Computed values

[PBEsol] UOsGa5 (P4/mmm), +3% biaxial strain in the (100) plane, other dimensions held: theoretical Eg = 0.00 eV
[HSE06+D3(BJ)] C10H2Cl2O2S2 (P21/c), at 6 GPa: theoretical Eg = 0.91 eV
[PBEsol] trigonal Sn6SSeTe4 (P-3m1), on the lattice of Ge6SSeTe4: theoretical Eg = 0.00 eV
[HSE06] monoclinic LaRuPbSi (P21/m): theoretical Eg = 0.00 eV
[PBEsol] monoclinic Mo3VSe4Te4 (Pm), -1.5% uniaxial strain along [010]: theoretical Eg = 0.00 eV
[rev-vdW-DF2] dimorphite (As4S3) (Pnma), -0.5% biaxial strain in the (001) plane: theoretical Eg = 1.64 eV
[HSE06] rhombohedral Pb4STe3 (R-3m): theoretical Eg = 1.04 eV
[PBEsol] rhombohedral InSiP (R3m): theoretical Eg = 0.77 eV
[PBEsol] orthorhombic WPt2Co (Cmcm), at 2 GPa: theoretical Eg = 0.00 eV
[DD-r2SCANH+SOC] ScInS2 (P63/mmc), -0.5% biaxial strain in the (10-10) plane: theoretical Eg = 1.04 eV
[HSE06] Ta4VMn5 (P4/mmm): theoretical Eg = 0.00 eV
[vdW-DF-cx] hexagonal BaCaNH (P63mc): theoretical Eg = 1.85 eV
[HSE06] tetragonal CuZrP2 (P4/nmm), at 6 GPa: theoretical Eg = 0.00 eV
[TASK] rhombohedral CoRh3P4S4 (R3): theoretical Eg = 1.51 eV
[HSE06+SOC] trigonal Co2Ga2Se5 (P-3m1), at 3 GPa: theoretical Eg = 0.00 eV
[r²SCAN] monoclinic Ti5Mg2 (C2/m), +2.25% uniaxial strain along [010], other dimensions held: theoretical Eg = 0.00 eV